DFT results

According to revPBE, Ba₂InNbO₆ (space group P4/mmm) (ε_biax = +2% in the (001) plane) has a hole effective mass (harmonic mean over directions) of 0.701 mₑ.
At the PBEsol level, CsPbBr₂I (space group Amm2) (+3% axial strain in the [100] direction) shows a hole effective mass (harmonic mean over directions) of 0.178 mₑ, an E_strained − E_unstrained of 3.921 meV/atom and an axial stress under uniaxial loading (tensile positive) of 0.971 GPa.
According to PBEsol, Sc₂GaAlN₄ (space group P4/mmm) has a hole effective mass (harmonic mean over directions) of 0.252 mₑ, a G_VRH of 159.0 GPa, a Young's modulus (Voigt–Reuss–Hill average) of 383.5 GPa, a second-order elastic constant C11 of 461.3 GPa and a second-order elastic constant C12 of 66.79 GPa.
According to optB86b-vdW, Ba3MgNb2O9 (space group P-3m1) (at 10 GPa) has a hole effective mass (harmonic mean over directions) of 1.230 mₑ.